First-principles data

Task: estimate the SOGGA result for HfMo₂O (space group Cmmm) (remark: doubtful: it includes the strain energy of another functional's geometry).
Answer: formation enthalpy -0.65 eV atom⁻¹

Q: What does MACE-MPA-0 (machine-learned potential) give for Ti₃MoGe₂ (space group P2/m)?
A: The V/N is 15.4 Å³ per atom.